{"formula": "Cu3Co3S8", "sg": "No. 166", "xc": "r²SCAN", "unit-cell parameter a [Å]": 6.663, "unit-cell parameter c [Å]": 16.76}